With r2SCAN+D3(BJ), we obtain for an antimony dopant on a selenium site (next to 3 Ge) in SnGeS2Se2 in P3m1, #156 (1 in 8) a lattice constant a of 3.620 Å, a lattice constant c of 12.34 Å, a mean distance from the doped site to its 3 nearest neighbours of 2.781 Å and a change in volume per atom of 1.700 %.
Calculations on an antimony dopant on a selenium site (next to 2 Ta and 1 Zr) in Zr2TaSe6 in P-1, #2 (1 in 24) with r2SCAN+D3(BJ) yield a lattice constant a of 3.680 Å, a lattice constant b of 7.709 Å, a lattice constant c of 8.474 Å, a mean distance from the doped site to its 3 nearest neighbours of 2.807 Å and a change in volume per atom of 1.198 %.
Calculations on Ge4RuP4 in P1, #1 with r2SCAN yield a lattice constant a of 5.081 Å, a lattice constant b of 5.782 Å and a lattice constant c of 6.340 Å.
Calculations on La3Cu4P4 in Immm, #71 with r2SCAN yield a lattice constant a of 4.056 Å, a lattice constant b of 4.200 Å and a lattice constant c of 23.57 Å.